fully strained Si0.5Ge0.5 on Si(001), Ge atom (bonded to 1 Si at 2.41 Å and 2 Ge at 2.48 to 2.50 Å; 2.0 Å from the defect's centre; 6.1 Å into the Si0.5Ge0.5 from the interface) at a Si vacancy (charge -2; 4.9 Å into the Si0.5Ge0.5 from the interface) in a stack; HSE06 (remark: one small model of the interface); q_Ge (IAO, ground state): -0.21 e
GeO2/Ge(001) interface, Ge atom (bonded to 3 O at 1.75 to 1.79 Å; 0.0 Å from the defect's centre; 3.6 Å into the amorphous GeO2 from the interface) at a Ge dangling bond (backed by three O) (charge 0; spin moment 1 μB; 3.6 Å into the amorphous GeO2 from the interface) in a stack; HSE06 (remark: one small model of the interface); q_Ge (IAO, ground state): 1.24 e